Simulation summary

a collision-limit estimate on ωB97M(2)//PBE0-D3(BJ) predicts that the gas-phase reaction VCl3(NCO) → VCl3 + NCO (remark: not checked against measurements) has an upper limit of log10 k∞ (k∞ in s⁻¹) at 200 °C of -18.4, an upper limit of log10 k∞ (k∞ in s⁻¹) at 300 °C of -12.0 and an upper limit of log10 k∞ (k∞ in s⁻¹) at 400 °C of -7.5. a collision-limit estimate on ωB97M(2)//PBE0-D3(BJ) predicts that the gas-phase reaction Hf(NMe2)3(dmae) → Hf(NMe2)3 + dmae (dmae: 2-dimethylaminoethoxo) (remark: not checked against measurements) has an upper limit of log10 k∞ (k∞ in s⁻¹) at 200 °C of -39.2, an upper limit of log10 k∞ (k∞ in s⁻¹) at 300 °C of -28.6 and an upper limit of log10 k∞ (k∞ in s⁻¹) at 400 °C of -21.2. a collision-limit estimate on CCSD(T)//PBE0-D3(BJ) predicts that the gas-phase reaction VEt4 → VEt3 + Et (remark: not checked against measurements) has an upper limit of log10 k∞ (k∞ in s⁻¹) at 200 °C of -2.6, an upper limit of log10 k∞ (k∞ in s⁻¹) at 300 °C of 1.3 and an upper limit of log10 k∞ (k∞ in s⁻¹) at 400 °C of 4.1. a collision-limit estimate on r2SCAN-D4//PBE0-D3(BJ) gives the gas-phase reaction [Zr(NCO)4]2 → 2 Zr(NCO)4 (remark: not checked against measurements) an upper limit of log10 k∞ (k∞ in s⁻¹) at 200 °C of 8.4, an upper limit of log10 k∞ (k∞ in s⁻¹) at 300 °C of 10.2 and an upper limit of log10 k∞ (k∞ in s⁻¹) at 400 °C of 11.4.